Simulation summary

- bare Co(0001), reaction Ru(dmbd)(CO)3 → Ru(dmbd)(CO)2* + CO* (Ru(dmbd)(CO)3 = tricarbonyl(2,3-dimethylbutadiene)ruthenium), 0.84 nm² cell: rev-vdW-DF2//r²SCAN+rVV10 (remark: not checked against measurements) ΔEr for forming the adsorbed products from the non-interacting reactants, with the surface annealed -3.15 eV
- hafnon (hafnium orthosilicate), Al incorporated on the Si sublattice, total magnetic moment 2 μB for q = +1 and 1 μB for q = 0: DD-r²SCAN (remark: the same atoms are lower as another defect; from an extrapolated curve; such values missed their lab check) E(q = +1, Req of q = 0) − E(q = +1, Req of q = +1) 1.25 eV, Huang–Rhys factor in charge state +1, starting from the geometry of charge state 0 36
- single gold adatom on suspended monolayer WS2 (1H polytype) without defects, where the adatom comes to rest: r²SCAN+rVV10 (remark: this method missed its lab check) atom-to-midplane distance of the sheet 3.87 Å
- reaction VO(OH)2(g) + e⁻ → V(OH)2⁻(g) + O(g): ωB97M-V//ωB97X-D3(BJ) (remark: not checked against measurements; unsure, as CCSD(T) disagrees; a ground state's spin is unsure; spin-contaminated) reaction threshold energy from thermochemistry at 0 K 5.46 eV